| Formula | Space group | Case | Method | Photon energy of the first bright exciton, with its try's spin-orbit shift [eV] |
|---|---|---|---|---|
| KCa3GaAl2Ge3O14 | Cm | gap: G0W0 | derived from HSE06, and from the Bethe-Salpeter equation (on r2SCAN's bands, from G0W0's gap), with any spin-orbit correction | 5.43 |
| HfO7SnTi2 | Cm, No. 8 | gap: G0W0 | derived from HSE06, and from the Bethe-Salpeter equation (on r2SCAN's bands, from G0W0's gap), with any spin-orbit correction | 3.17 |
| HfTi3O8 | Cm | gap: G0W0 | derived from HSE06+D3, and from the Bethe-Salpeter equation (on r2SCAN's bands, from G0W0's gap), with any spin-orbit correction | 4.01 |
| F6Na3Tl | P31c, No. 159 | gap: G0W0 | derived from HSE06, and from the Bethe-Salpeter equation (on r2SCAN's bands, from G0W0's gap), with any spin-orbit correction | 5.58 |